Computed values

| formula | case | method | remark | ¹⁷O NMR quadrupolar coupling parameter C_Q [MHz] | electric-field-gradient (EFG) asymmetry η |
|---|---|---|---|---|---|
| amorphous InGaZnO4 (cooled at 270 K/ps) | O atom (neighbours Ga at 1.99 Å (which has 5 O), In at 2.06 Å (4 O), In at 2.07 Å (5 O); 3.16 Å from the defect) at an O vacancy (charge 0; the missing O was bonded to 2 In, 1 Ga and 1 Zn; nearest metals Zn at 1.8 Å, In at 1.9 Å, In at 2.7 Å, Ga at 3.3 Å and Ga at 3.5 Å) | LAK on r²SCAN geometries | such values missed their lab check; a learned potential made the glass; includes a lasting rearrangement of the glass | 5.09 | 0.33 |